DFT results

When orthorhombic LaMgAl (201) (Pnma, orthorhombic) is calculated with r2SCAN, the surface energy is 0.97 J/m^2. We ran G0W0@r2SCAN, before the exciton on tetragonal Sr$_{4}$Ti$_{3}$O$_{10}$ (I4/mmm, tetragonal) and found that its theoretical G₀W₀ quasiparticle gap (excitonic effects neglected) is 3.67 eV. When orthorhombic Mg$_{2}$Ti$_{3}$NbSn$_{2}$ (Pmm2, orthorhombic) is calculated with r2SCAN, the maximum magnetic moment on an individual atom is 0.28 μ_B, the saturation magnetization is 0.04 T, the absolute value of the spin polarization at E$_{F}$ is 5 % and the energetic preference for ferromagnetism over the lowest-lying alternative ordering is 4 meV per magnetic atom. We ran r2SCAN+D4 on orthorhombic (C$_{8}$H$_{12}$N$_{2}$)(Br$_{2}$) (Immm, orthorhombic) and found that its ρ$_{calc}$ is 1.53 g/cm3 and its energy relative to competing phases is 255 meV atom⁻¹. We ran r2SCAN on orthorhombic BaCu$_{2}$O$_{3}$ (Fddd, orthorhombic) and found that its maximum magnetic moment on an individual atom is 0.56 μ_B, its saturation magnetization is 0.00 T and its energetic preference for ferromagnetism over the lowest-lying alternative ordering is -52.4 meV per magnetic atom. When monoclinic La$_{2}$IrO$_{6}$ (P2$_{1}$/c, monoclinic) is calculated with r2SCAN, the maximum magnetic moment on an individual atom is 1.11 μ_B, the saturation magnetization is 0.00 T and the energetic preference for ferromagnetism over the lowest-lying alternative ordering is -20.7 meV per magnetic atom. When monoclinic Sb$_{2}$SeS$_{2}$ (P2$_{1}$, monoclinic) is calculated with r2SCAN+rVV10, the formation enthalpy is -0.27 eV/atom. We ran r2SCAN on NaMo2O4 (C2/m) and found that its magnetic moment per atom is 0.00 Bohr magnetons per atom. When tetragonal VRh$_{2}$Al$_{2}$ (P4mm, tetragonal) is calculated with PBE, the magnetic moment per atom is 0.00 Bohr magnetons per atom. We ran r2SCAN+rVV10 on monoclinic Rb$_{2}$VCl$_{4}$F$_{2}$ (C2/m, monoclinic) and found that its maximum magnetic moment on an individual atom is 0.73 μ_B, its saturation magnetization is 0.00 T and its energetic preference for ferromagnetism over the lowest-lying alternative ordering is -1 meV per magnetic atom. When monoclinic NaTiV$_{2}$O$_{6}$ (C2/m, monoclinic) is calculated with r2SCAN+U, the magnetic moment per atom is 0.30 Bohr magnetons per atom. When cubic Na$_{2}$MnIn (F$\bar{4}$3m, cubic) is calculated with r2SCANh, the magnetic moment per atom is 0.02 Bohr magnetons per atom. We ran r2SCAN on wurtzite MgSe (P63mc) and found that its electronic dielectric permittivity ε$_{el}$ (r2SCAN meta-GGA) is 4.24. Measurements on MgSe (rock salt, Fm-3m) find an electronic permittivity of 5.9. We ran r2SCAN on trigonal EuMg$_{5}$Bi$_{2}$Sb$_{2}$ (P$\bar{3}$m1, trigonal) and found that its magnetic moment per atom is 0.70 Bohr magnetons per atom. We ran r2SCAN on orthorhombic BaCuSi$_{2}$O$_{6}$ (Han purple) (Cmcm, orthorhombic) and found that its ρ$_{calc}$ is 3.94 g/cm3, its energy relative to competing phases is 24 meV atom⁻¹ and its cohesive energy is 5.90 eV/atom. When monoclinic Sr$_{3}$Ge$_{4}$O$_{7}$Se$_{4}$ (Cm, monoclinic) is calculated with r2SCAN, the formation enthalpy is -1.83 eV/atom.